BaCaSnO4 (Cmc21) was studied in GW (G0W0 from HSE06), where its computed minimum direct band gap equals 5.221 eV.
Ni2In-type strontium fluoride (P6_3/mmc, no. 194) (at 12 gigapascals) was studied in AM05, where its computed energy band gap equals 6.6 eV.
Within rVV10, C3H20N4O10 (Fmm2, no. 42) (at 1 gigapascals) (remark: without LO-TO splitting) is found to have a highest phonon wavenumber at q = 0 (without LO–TO splitting) of 3390 1/cm.
Within optB88-vdW, Hf3Si2 (P4/mbm) is found to have a mean atomic volume of 18 Å³/atom.
Within HSE06 hybrid DFT, Ba2TiBiSe6 (R-3, no. 148) (in the Sr2TiBiSe6 lattice) (remark: doubtful: the average over energy may be far from the value at the Fermi level itself, and can even change the other way) is found to have a mean density of states in a window of roughly ±0.2 eV centred on EF of 0.460 states/eV per atom.
Within PET-OMat-S (machine-learned potential), CrRu8 (I4/mmm, no. 139) (remark: without LO-TO splitting) is found to have a highest phonon wavenumber at q = 0 (without LO–TO splitting) of 222 1/cm.
Within r2SCAN meta-GGA, cubic PZO (Pm-3m, no. 221) is found to have an optical absorption threshold at 10 per micron of 3.600 eV, a R at 589 nm of 20.00 %, a n(589 nm) of 2.618, a 589 nm extinction coefficient of 0.000, a n(193 nm) of 2.567 and a 193 nm extinction coefficient of 1.930. Experimentally, PbZrO3 (Pbam) has a refractive index of 2.18 (at 589 nm, middle principal value).
Hf3Co8Cu (R3m, no. 160) was studied in optB88-vdW, where its mean density of states in a window of roughly ±0.4 eV centred on EF equals 1.318 states/eV per atom, its spin polarisation near the Fermi level equals -33.08 % and its largest single-site spin moment (m_max) equals 0.827 μB.
Ca2RuCuO6 (R3, no. 146) was studied in MACE-MPA-0 (machine-learned potential) (remark: without LO-TO splitting), where its highest phonon wavenumber at q = 0 (without LO–TO splitting) equals 594 1/cm.
Within MS-PBEl, Fe2MnPd (Fm-3m, no. 225) (at 15 gigapascals) is found to have a mean density of states in a window of roughly ±0.2 eV centred on EF of 1.046 states/eV per atom, a ⟨vF⟩ of 2.267 10⁵ m/s, a spin polarisation near the Fermi level of 6.77 % and a largest single-site spin moment (m_max) of 2.697 μB.
Li7TaO6 (R3) was studied in PBE0, where its computed minimum direct band gap equals 7.085 eV.
LaMnNP (P4/nmm) (-1.5% biaxial strain in the (001) plane) was studied in DFT (PBEsol), where its net magnetic moment μ equals 0.4 μB/atom.
Within MACE-MPA-0 (machine-learned potential), TiVO4 (I-4m2, no. 119) (remark: without LO-TO splitting) is found to have a highest phonon wavenumber at q = 0 (without LO–TO splitting) of 463 1/cm.
Within DFT (PBEsol), LaZrNO2 (Pmma, no. 51) is found to have a mean atomic volume of 14 Å³/atom.
FrKNaAs (P-3m1, no. 164) was studied in r2SCAN+D3(BJ)+SOC (remark: doubtful: it relaxed to a cell whose proportions differ from the given one's by over 8%), where its computed energy band gap equals 0.3 eV.
Ag5In2Sn (I4/mmm, no. 139) was studied in r2SCAN meta-GGA, where its mean density of states in a window of roughly ±0.2 eV centred on EF equals 0.312 states/eV per atom.